Computed values

α-cristobalite SiO2(101) with 4.9 single silanols per nm², C atom (in C12H15HfO; bonded to H, 2 C and Hf; one of 8 alike) of the adsorbed product of the step O-Hf(MeCp)2(OMe)* + H2O + H2O → O-Hf(MeCp)2(OH)* + MeOH + H2O (earlier: Hf(MeCp)2Me(OMe) binds at O-H and loses Me as CH4), coverage 0.61 per nm²; PBEsol ΔSCF on r2SCAN+rVV10 geometries (remark: not checked against measurements; the product may have lower forms); core-level C 1s binding-energy shift (relative to C bonded to H, 2 C and Hf in gaseous Hf(MeCp)2Me(OMe), 1.42, 1.42 and 2.50 Å from its heavy neighbours): 0.43 eV